Computed values

Q: What does r2SCAN+rVV10 give for a-GeAsTe (atomic ratio Ge:As:Te = 27:34:39) (remark: a learned potential made the glass)?
A: The material density is 5.202 g/cc, the elastic modulus is 24.8 GPa, the average coordination number is 2.88, the mean bond length ⟨d⟩ is 2.584 Å and the per-atom formation energy is 0.0752 eV/atom.